Computed values

Within HSE06 ΔSCF, a Hf atom (bonded to 5 O at 1.93 to 2.13 Å; 2.0 Å from the defect's centre; 1.3 Å into the amorphous HfO2 from the interface) at an O vacancy (charge +2; 0.3 Å into the amorphous HfO2 from the interface) in a stack of amorphous HfO2 on amorphous SiO2 (remark: atoms' shifts narrowly missed their lab check; one small model of the interface; includes a wider rearrangement of the stack; atoms move off their sites; the frozen core made Hf's shifts 21% too large in test molecules) is found to have a Hf 4f core-level shift relative to the same atom in the defect-free structure of 1.15 eV. Within r2SCAN ΔSCF, a Hf atom (bonded to 5 O at 2.05 to 2.17 Å and 1 W at 3.32 Å; 2.7 Å into the amorphous HfO2 from the electrode's outer plane) in a stack of amorphous HfO2 between W(110) electrodes (remark: atoms' shifts narrowly missed their lab check; one small model of the interface; the stack has a lower, rebuilt form; a final state screened by an electron from the metal, up to 1 eV under the poorly screened one; the shift's zero is unsure by a few tenths of an eV; the frozen core made Hf's shifts 21% too large in test molecules) is found to have a Hf 4f binding energy shift relative to the average in amorphous HfO2 at 3 to 5.5 Å from the metal of -0.59 eV.